Simulation summary

PBEsol on rescaled r2SCAN geometries predicts that a free-standing 1.25 nm diameter [2-1-10] nanowire of rhenium (space group P6_3/mmc, No. 194) (periodic cell containing 23 atoms) has a density of states at the Fermi level of 0.926 states/(eV atom).